DFT results

Crystal, Case, Theory, Remark, Electronic contribution to the permittivity along a, ε_∞ (E ∥ b), c-axis electronic dielectric constant
Ti-site-substituted SrTiO3 in the perovskite structure (1 Zr per 4 f.u.), "pseudomorphic (001) film on SrVO3, P4 phase, pseudocubic frame with a ≤ b", DFT-LDA, the same calculation in PBEsol on the r2SCAN+rVV10 structure missed its lab check; for one orientation of the dopants, 5.78, 5.78, 5.38
rutile TiO2 with 1 Mg for Ti and 1 O vacancy in 8 formula units, "lowest arrangement found, (101) film clamped to the lattice of SnO2, space group P1, the ideal rutile cell's axes", PBEsol on r2SCAN+rVV10 geometries, this method missed its lab check; for one orientation of the dopants, 5.67, 5.62, 6.64